Computed values

Stillinger-Weber (force field) gives rhombohedral Cd₂Hg₂SeTe₃ [R3m, rhombohedral] a C44 of 16.32 GPa, a VRH Poisson's ratio of 0.321, a polycrystalline longitudinal sound velocity of 3.138 km/s, an isotropic aggregate VS of 1.612 km/s and a θD from the mean sound velocity of 168.7 K.
DFT-r2SCAN gives orthorhombic Mo₂Pd₅Ir [Amm2, orthorhombic] an electronic DOS in a window of about ±0.2 eV centered on the Fermi energy of 0.725 states/eV per atom.
DFT-r2SCAN gives tetragonal Rb₂WOCl₅ [I4mm, tetragonal] (ε_[001] = -0.75%, uniaxial) an electronic DOS in a window of about ±0.2 eV centered on the Fermi energy of 0.452 states/eV per atom, a total energy per atom referenced to zero strain of 0.105 meV/atom and a uniaxial stress (tension positive) of -0.122 GPa.
r2SCAN+D3(BJ)-ATM+SOC predicts that triclinic BeZnTeSe [P1, triclinic] has an atomic volume of 22.4 Å³/atom.
vdW-DF3-opt2 gives tetragonal Rb₂CdF₂Cl₂ [I4/mmm, tetragonal] (at p = 1.5 GPa) a computed smallest direct gap of 3.946 eV.
PBEsol0 predicts that cubic Pb₂AlNbO₆ [Fm3̄m, cubic] (shear strain of +2.4% between the [001] and [110] directions) has a computed energy gap of 4.49 eV.
DFT-HSE06 gives tetragonal W₅NbRh₂ [P4̄m2, tetragonal] (remark: doubtful: it includes the strain energy of another functional's geometry) a heat of formation of 0.04 eV per atom.
SG4 gives InGa3As2SbP [Pm] a polycrystalline longitudinal sound velocity of 4.509 km/s, an isotropic aggregate VS of 2.515 km/s and a θD from the mean sound velocity of 286.2 K.
DFT-r2SCAN gives orthorhombic InGa₃P₃As [Amm2, orthorhombic] (+1% uniaxial deformation along [001], cell otherwise fixed) a wavenumber of the lowest-lying optical phonon at the Brillouin zone centre (negative if imaginary) of 62.05 cm-1.
r2SCAN+D3(BJ) predicts that tetragonal BeHg₄Se₅ [I4̄, tetragonal] ((001) in-plane biaxial strain of -2%) (remark: doubtful: the gap is so narrow that the bands may be crossed or inverted) has a computed smallest direct gap of 0.087 eV.
PBEsol+SOC gives orthorhombic LaSrSb₂As₂ [Amm2, orthorhombic] a computed energy gap of 0.00 eV.
DFT-r2SCAN predicts that tetragonal PbGe₂ [I4₁/amd, tetragonal] (remark: doubtful; metallic, and in good metals electrons carry most of the heat; the lattice part leaves out scattering by electrons, so may be too high) has a κL,c(300 K) of 9.547 W/(m K).
MEAM (force field) predicts that monoclinic Fe₈Co₃Ni [C2/m, monoclinic] has a Hill-averaged shear modulus GH of 74.36 GPa, a Hill Young's modulus EH of 198.0 GPa, a highest zone-center phonon frequency of the computed cell of 299.9 cm-1, a VRH Poisson's ratio of 0.331, a polycrystalline longitudinal sound velocity of 6.022 km/s and an isotropic aggregate VS of 3.027 km/s.
MACE-MPA-0 (machine-learned potential) predicts that monoclinic Cu₄AlGaS₆ [Cm, monoclinic] has an atomic volume of 18.6 Å³/atom.
DFT-r2SCAN gives tetragonal TiPtAu [I4mm, tetragonal] an electronic DOS in a window of about ±0.2 eV centered on the Fermi energy of 0.431 states/eV per atom and an average vF of 4.365 10⁵ m/s.
DFT-r2SCAN predicts that hexagonal La₂TeS [P6₃/mmc, hexagonal] has an atomic volume of 29.8 Å³/atom.
optPBE-vdW gives Cd2OS [P3m1] (at 1 GPa) a wavenumber of the lowest-lying optical phonon at the Brillouin zone centre (negative if imaginary) of 40.19 cm-1.
DFT-PBEsol predicts that rhombohedral B₂Ga₂Al₃P₇ [R3m, rhombohedral] (with the lattice vectors of B₂Ga₂Al₃As₇) has a wavenumber of the lowest-lying optical phonon at the Brillouin zone centre (negative if imaginary) of 52.30 cm-1.
r2SCAN+SOC gives Na4Ag2PSb [Amm2] (remark: doubtful) an electron effective mass of 0.31 m_0.
MACE-MPA-0 (machine-learned potential) gives Zr2Hf3TiO2 [Imm2] an atomic volume of 16.8 Å³/atom.
MACE-MPA-0+D3(BJ) (machine-learned potential) gives hexagonal RbIrTe₂ [P6₃/mmc, hexagonal] a C44 of 22.25 GPa, a VRH Poisson's ratio of 0.292, a polycrystalline longitudinal sound velocity of 3.293 km/s, an isotropic aggregate VS of 1.784 km/s and a θD from the mean sound velocity of 193.6 K.
DFT-HSE06 gives BaSrMgTe3 [Cmcm] a computed energy gap of 2.39 eV.
DFT-PBEsol predicts that trigonal Ca₂ZnTe₃ [P3̄m1, trigonal] has a direction-averaged hole mass mh (harmonic mean) of 0.280 m_0, a Hill-averaged shear modulus GH of 11.27 GPa, a Hill Young's modulus EH of 31.27 GPa, a C11 of 61.56 GPa and a C12 of 43.12 GPa.
r2SCAN0 predicts that SnGeSi4 [I-4m2] has a computed smallest direct gap of 1.613 eV.
DFT-r2SCAN predicts that Cd2SnSiP4 [I-4] (+2.4% biaxial strain in the (110) plane, other dimensions held) has a computed energy gap of 1.27 eV.
DFT-PBEsol predicts that tetragonal Y₃Rh₂Ag [P4/mmm, tetragonal] ((001) in-plane biaxial strain of +1.5%) has a wavenumber of the lowest-lying optical phonon at the Brillouin zone centre (negative if imaginary) of 55.55 cm-1.
DFT-PBEsol predicts that monoclinic CsRb₇Te₄ [Pm, monoclinic] has a bulk modulus B of 12 GPa.
DFT-PBEsol gives tetragonal Mg₂SnSiP₄ [I4̄, tetragonal] a θD from the mean sound velocity of 370.0 K.
DFT-HSE06 gives rhombohedral PtAl₄ [R3̄m, rhombohedral] (remark: doubtful: it includes the strain energy of another functional's geometry) a heat of formation of -0.38 eV per atom.
DFT-PBEsol gives Ga7N2P4As [R3m] a Hill-averaged shear modulus GH of 48.82 GPa, a Hill Young's modulus EH of 124.7 GPa, a C11 of 156.1 GPa, a C12 of 62.94 GPa, a C13 of 50.15 GPa and a C33 of 201.1 GPa.
PET-OMat-S (machine-learned potential) gives tetragonal ZrV₂N₃ [P4/nmm, tetragonal] (remark: without LO-TO splitting) a highest optical phonon frequency at Γ of 626 cm-1.
vdW-DF gives hexagonal Cu₅Ag [P6̄m2, hexagonal] a heat of formation of 0.08 eV per atom.